DFT results

| Crystal | Symmetry | Case | Functional | Remark | Result |
|---|---|---|---|---|---|
| Ga3BN4 | P63mc | - | r2SCAN meta-GGA | - | mean κ_lat (T = 300 K) 78.40 W/mK; in-plane (⊥ c) lattice thermal conductivity at 300 K 73.42 W/mK; lattice thermal conductivity parallel to c (300 K) 88.38 W/mK; κl,avg (300 K, no isotope scattering) 85.12 W/mK |
| GaAl2Sb3 | P3m1 | - | PET-OMAD-S (machine-learned potential) | - | mean κ_lat (T = 300 K) 29.92 W/mK; in-plane (⊥ c) lattice thermal conductivity at 300 K 30.73 W/mK; lattice thermal conductivity parallel to c (300 K) 28.31 W/mK; κl,avg (300 K, no isotope scattering) 30.46 W/mK |
| BeZnTe2 | P-4m2 | - | PET-OMat-S+D3(BJ) (machine-learned potential) | - | mean κ_lat (T = 300 K) 20.53 W/mK; in-plane (⊥ c) lattice thermal conductivity at 300 K 21.79 W/mK; lattice thermal conductivity parallel to c (300 K) 18.02 W/mK; κl,avg (300 K, no isotope scattering) 22.19 W/mK |
| CaZnAsF | P4/nmm | - | DFT (PBEsol) | doubtful | mean κ_lat (T = 300 K) 3.373 W/mK; in-plane (⊥ c) lattice thermal conductivity at 300 K 3.858 W/mK; κl,avg (300 K, no isotope scattering) 3.395 W/mK |
| Cu3TaSe2Te2 | Cmm2 | - | PET-MAD-S 1.6 (machine-learned potential) | - | mean κ_lat (T = 300 K) 4.693 W/mK; κl,avg (300 K, no isotope scattering) 4.737 W/mK |
| ordered MgS0.25Se0.75 | Pm-3m | at 9 GPa | PET-OMAD-S (machine-learned potential) | - | mean κ_lat (T = 300 K) 19.19 W/mK; κl,avg (300 K, no isotope scattering) 20.11 W/mK |
| ordered Mg0.5Hg0.5Te | P3m1 | at 3 GPa | PET-MAD-S 1.6 (machine-learned potential) | - | mean κ_lat (T = 300 K) 1.130 W/mK; in-plane (⊥ c) lattice thermal conductivity at 300 K 1.284 W/mK; lattice thermal conductivity parallel to c (300 K) 0.821 W/mK; κl,avg (300 K, no isotope scattering) 1.134 W/mK |
| YSeF | P63/mmc | - | PET-MAD-S 1.6 (machine-learned potential) | - | mean κ_lat (T = 300 K) 4.499 W/mK; in-plane (⊥ c) lattice thermal conductivity at 300 K 4.277 W/mK; lattice thermal conductivity parallel to c (300 K) 4.943 W/mK; κl,avg (300 K, no isotope scattering) 4.591 W/mK |